Simulation summary

compound & symmetry & theory & formation energy per atom [eV per atom] \\
\hline
TaNbNi6 & P4/mmm & r²SCAN & -0.31 \\